Computed values

Ca4BiSbO (I4mm), conduction-band electrons by HSE06 with spin–orbit coupling => 300 K Seebeck coefficient when doped to 1e+18 carriers per cubic centimeter -340 μV K⁻¹, 300 K Seebeck coefficient when doped to 1e+19 carriers per cubic centimeter -159 μV K⁻¹, 300 K Seebeck coefficient when doped to 1e+20 carriers per cubic centimeter -49 μV K⁻¹
Bi2S3 (C2/m) by r2SCAN+rVV10 and r2SCAN => frequency ω of the strongest infrared-active mode 108 cm^-1, maximum IR mode intensity 1740 km/mol, combined IR intensity of all vibrational modes 3624 km/mol, frequency of the highest polar LO mode 295 cm^-1
ZrRuTe (F-43m) by r2SCAN => frequency ω of the strongest infrared-active mode 210 cm^-1, maximum IR mode intensity 1470 km/mol, combined IR intensity of all vibrational modes 1622 km/mol, frequency of the highest polar LO mode 267 cm^-1
MnV3O8 (Cm), at 300 K by r2SCAN+U => lattice component of thermal conductivity (κ_l) 4.6 W/mK, lattice contribution to thermal conductivity in the isotopically pure limit 4.6 W/mK, lattice thermal conductivity including grain-boundary scattering (100 nm grains) 3.3 W/mK, lattice thermal diffusivity 1.7 mm²/s, isochoric heat capacity per unit volume 2.70 MJ/(m³ K), anharmonic linewidth/frequency (heat-capacity-weighted, %) 3.3